With r²SCAN, we obtain for the (111) surface of orthorhombic ZnSb (Pbca) a surface energy per unit area of 0.40 J/m^2.
Calculations on geikielite (MgTiO3) (R-3) with r2SCANh, of the electrons alone, at long wavelengths yield a Δn of 0.251 and a refractive index n of 2.046. Experimentally, it has a refractive index of 2.19 (geikielite (hexagonal), mean index).